DFT (r2SCAN) gives thallium hexafluorosilicate (space group R-3m) a net magnetic moment μ of 0.00 μ_B/atom.

DFT (r2SCAN) gives MgAu14Ga (space group P4/mmm) a net magnetic moment μ of 0.00 μ_B/atom.

DFT (r2SCAN) gives KHfO3 (space group Pm-3m) a net magnetic moment μ of 0.20 μ_B/atom.

DFT (r2SCAN) predicts that Sr3Ge4 (space group Cmcm) has a net magnetic moment μ of 0.00 μ_B/atom.

r²SCAN+U gives La3Bi5O12 (space group I-43m) a net magnetic moment μ of 0.00 μ_B/atom.

DFT (r2SCAN) predicts that Zr3Si2S (space group Pmmn) has a net magnetic moment μ of 0.00 μ_B/atom.

r²SCAN+rVV10 predicts that As7I3 (space group P-3) has a net magnetic moment μ of 0.00 μ_B/atom.

r²SCAN+rVV10 predicts that NaIr4GaAl2Ge (space group P4/nmm) has a net magnetic moment μ of 0.00 μ_B/atom.

DFT (r2SCAN) predicts that SrAlGeH (space group P3m1) has a net magnetic moment μ of 0.00 μ_B/atom.

HSEsol predicts that MgZnSiO4 (space group Pnma) has a net magnetic moment μ of 0.00 μ_B/atom.

DFT-PBEsol predicts that BaSc4Ir3Zn (space group P4/nmm) has a net magnetic moment μ of 0.00 μ_B/atom.

DFT (r2SCAN) gives SrCaU2O8 (space group R-3m) a net magnetic moment μ of 0.00 μ_B/atom.

r²SCAN+rVV10 predicts that Na2PdBr2Cl2 (space group Cmce) has a net magnetic moment μ of 0.00 μ_B/atom.

r²SCAN+rVV10 predicts that B3AsO6 (space group P2_13) has a net magnetic moment μ of 0.00 μ_B/atom.

DFT (r2SCAN) gives PdHf8Ge4Te8 (space group R-3m) a net magnetic moment μ of 0.00 μ_B/atom.

r²SCAN+rVV10 gives Mn2Ta5S10 (space group C222_1) a net magnetic moment μ of 0.00 μ_B/atom.

DFT (r2SCAN) gives SeS (space group R-3) a net magnetic moment μ of 0.00 μ_B/atom.

DFT (r2SCAN) predicts that Li3Ag2Sc3In2O10 (space group P-3m1) has a net magnetic moment μ of 0.00 μ_B/atom.

DFT (r2SCAN) gives beta-VTeO4 (space group P2_1/c) (remark: the magnetic order is undecided) a net magnetic moment μ of 0.17 μ_B/atom.

r²SCANh gives Ba7CuNb16O48 (space group P1) (remark: the magnetic order is undecided) a net magnetic moment μ of 0.01 μ_B/atom.

DFT (r2SCAN) gives thallium(I) orthovanadate (space group I-42m) a net magnetic moment μ of 0.00 μ_B/atom.

DFT (r2SCAN) gives WCo4GeB2 (space group I4/mcm) a net magnetic moment μ of 0.00 μ_B/atom.

MS2 predicts that A15 Nb3Sb has a net magnetic moment μ of 0.00 μ_B/atom.

r²SCAN+rVV10 predicts that CsNb16Si4Te16 (space group P4/m) has a net magnetic moment μ of 0.00 μ_B/atom.